Calculated properties

Within optB88-vdW//rev-vdW-DF2, the elementary step SiH3CH3* → SiH2CH3* + H* on NbSi2(10-12) (Si termination) with CH3O pre-adsorbed at 7.8 per nm² (supercell area of 1.53 nm²) (remark: the same calculation in rev-vdW-DF2 missed its lab check on clean surfaces' barriers; the surface itself rearranges; an adsorbed state may be short-lived; the layer rearranges into a higher form than its reference, and a lower one may exist; the barrier may be far too high, as the top wasn't joined to the reactant; no saddle, as the path falls straight to the products) is found to have an activation energy along the proposed path, from the adsorbed reactant of 1.30 eV and a highest energy on the proposed pathway, referenced to products adsorbed on separate slabs of 0.60 eV.